First-principles data

α-cristobalite SiO2(101) slab bearing 4.9 single silanols (≡Si-OH) per square nanometer of surface, band of the Si-O stretch of OH bonded to Si (mixed with the bend of OH bonded to Si; motion of the slab's own bonds; the 2nd highest in wavenumber of 3 such; 3 modes per cell) at the reacting site after the step O-H* + SiPh(OMe)3 → O-SiPh(OMe)2* + MeOH, 1.6 nm² surface cell by PBEsol (remark: not checked against measurements; another conformer than in r2SCAN+rVV10; the product may have lower forms) => IR intensity per cell with the field normal to the surface 94 km/mol
H/Si(110) (H-capped everywhere but the reacting site), band of the Si-H stretch of SiH bonded to Ge and two Si (one mode per cell) beside the reacting site before the step PH3(g) → PH2* + H* (at two bonded surface atoms (bare Ge and bare Ge)), 1.3 nm² surface cell by r²SCAN+rVV10 (remark: not checked against measurements) => IR intensity per cell with the field normal to the surface 5.1 km/mol
Ru(0001) (clean), band of the skeletal bend at CH bonded to two C and Ru (mixed with the bend of CH bonded to two C and Ru; skeletal bend at Ru bonded to two C and 9 Ru; the 2nd highest in wavenumber of 3 such; one mode per cell) at the reacting site after the step RuCp2 → Ru(C5H5)* + C5H5*, 1.0 nm² surface cell by PBEsol (remark: not checked against measurements; the product may have lower forms) => IR intensity per cell with the field normal to the surface 0.0 km/mol
(0001) face of beta-Si3N4 carrying 6.0 NH2 sites and 6.0 NH sites per nm², band of the scissor of NH2 bonded to Si (3 modes per cell) at the reacting site before the step N-H* + Ru(EtCp)(dmpd) → N-Ru(EtCp)* + Hdmpd (dmpd = 2,4-dimethylpentadienyl), 1.5 nm² surface cell by r²SCAN+rVV10 (remark: not checked against measurements) => IR intensity per cell with the field normal to the surface 93 km/mol
InGaZnO4 (amorphous, surface OH: 6.9 nm⁻²), band of the O-H stretch of OH bonded to Al (one mode per cell) at the reacting site after the step O-AlMe(OiPr)* + H2O → O-Al(OH)(OiPr)* + CH4 (earlier: AlMe2(OiPr) monomer binds at O-H and loses Me as CH4), 1.2 nm² surface cell by rev-vdW-DF2 (remark: not checked against measurements; one small patch, and a learned potential made the glass; the product may have lower forms) => IR intensity per cell with the field normal to the surface 18 km/mol